N on Si's site next to S on Si's site in diamond cubic Si (Fd-3m) (charge +1) was studied in DFT-r2SCAN (remark: such values missed their lab check; one k-point can split like atoms by about 0.3 eV; the frozen core may make Si's shifts 10 to 20% too large), where its average change in silicon 2p binding energy from its perfect-crystal value for 3 atoms 2.6 Å from the defect center (initial-state approximation) equals 1.07 eV, its average change in silicon 2p binding energy from its perfect-crystal value for 3 atoms 3.2 Å from the defect center (initial-state approximation) equals 1.12 eV, its average change in silicon 2p binding energy from its perfect-crystal value for 5 atoms 3.8 Å from the defect center (initial-state approximation) equals 0.37 eV, its average change in silicon 2p binding energy from its perfect-crystal value for 2 atoms 4.0 Å from the defect center (initial-state approximation) equals 0.38 eV and its average change in silicon 2p binding energy from its perfect-crystal value for 3 atoms 4.7 Å from the defect center (initial-state approximation) equals 0.06 eV.